- CsGaCl3 (010) surface [P-1], 19.9-Å-thick slab: DFT-r2SCAN CBM depth below vacuum 1.78 eV
- CsBrF6 [R-3m], (11-20) surface, 14.4 Å film: r2SCAN-L CBM depth below vacuum 4.35 eV
- ordered Cd0.5Hg0.5Te (110) surface [I-42d], 9.2-Å-thick slab: DFT-PBEsol CBM depth below vacuum 4.09 eV
- ordered InP0.25As0.75 (100) surface [Pmn2_1], 10.7-Å-thick slab: HISS CBM depth below vacuum 3.92 eV